| crystal | space group | system | theory | remark | ¹⁷⁷Hf Fermi contact hyperfine interaction [MHz] | ¹⁷⁷Hf anisotropic hyperfine parameter b (A∥ = a + 2b) [MHz] |
|---|---|---|---|---|---|---|
| monoclinic HfO2 | P21/c | Al_Hf defect, charge +1, spin 1, about C1 symmetry, nucleus: Hf with 7 O at 2.03 to 2.25 Å, 2.25 Å from the atom with the most spin | DFT-HSE06 | a lower, rearranged state exists; the isotropic part lacks core polarization | -15.0 | -0.54 |